{"formula": "γ-Nb4N3", "sg": "I4/mmm", "case": "Pb substituting for Nb (5-fold site), 5% Pb", "xc": "hybrid DFT (HSE06)", "density of states within about 0.4 eV of the Fermi energy [states/eV per atom]": 0.303}
{"formula": "Mo5RuAl2", "sg": "P-4m2", "xc": "rMS-RPBEl", "density of states within about 0.4 eV of the Fermi energy [states/eV per atom]": 0.559}
{"formula": "Ti2VCN2", "sg": "I4/mmm", "xc": "DFT-PBEsol", "density of states within about 0.4 eV of the Fermi energy [states/eV per atom]": 0.420}
{"formula": "YbNi2Si2", "sg": "I4/mmm", "case": "v_Yb⁰ center, cell size N_atoms = 25", "xc": "DFT-PBEsol", "remark": "doubtful: the average over energy may be far from the value at the Fermi level itself, and can even change the other way", "density of states within about 0.4 eV of the Fermi energy [states/eV per atom]": 2.117}